We ran PBE on Au3Cu2BiIn2Sn (P3m1) (remark: doubtful: the cell and its end members may not have kept one structure) and found that its ΔH<sub>mix</sub> relative to Au<sub>3</sub>Bi<sub>3</sub>In<sub>2</sub>Sn (P3m1) and Au<sub>3</sub>Cu<sub>3</sub>In<sub>2</sub>Sn (P3m1) is -8.595 meV atom⁻¹.